Calculated properties

* chalcopyrite CuAlTe2(001)/cubic ZnTe(100) heterojunction, fit 2: hybrid DFT (HSE06) (remark: not checked against measurements) valence offset (film less substrate) 0.29 eV, conduction offset (film less substrate) 0.36 eV
* rhombohedral RbTbS2(10-14)/cubic ScNiSb(110) heterojunction: r2SCAN+rVV10 with HSE06 band edges (remark: 4f levels left out) valence offset (film less substrate) -2.21 eV, conduction offset (film less substrate) 0.55 eV
* t-HfO2(001)/orthorhombic PdS2(001) heterojunction: r2SCAN+rVV10 with HSE06 band edges valence offset (film less substrate) -3.56 eV, conduction offset (film less substrate) 1.83 eV
* I4/mmm RbAgO(110) on P-1 HfZrO4(001) [baddeleyite (001)]: r2SCAN+rVV10 with HSE06 band edges valence offset (film less substrate) 0.58 eV, conduction offset (film less substrate) -1.90 eV
* rhombohedral NaHF2(01-12)/monoclinic SrBiO3(010) heterojunction: r2SCAN+rVV10 with HSE06 band edges valence offset (film less substrate) -4.64 eV, conduction offset (film less substrate) 3.68 eV
* tetragonal InGaAs2(100) [zincblende (110)]/cubic MgRh2O4(110) heterojunction: r2SCAN+rVV10 with HSE06 band edges valence offset (film less substrate) 1.36 eV, conduction offset (film less substrate) -1.20 eV
* anticotunnite Cs2S(100)/TiO2(112) [I41/amd] heterojunction: r2SCAN+rVV10 with HSE06 band edges valence offset (film less substrate) 3.02 eV, conduction offset (film less substrate) 2.65 eV
* tetragonal TeO2(101)/cubic GeTe(100) heterojunction: r2SCAN+rVV10 with HSE06 band edges valence offset (film less substrate) -3.11 eV, conduction offset (film less substrate) 0.73 eV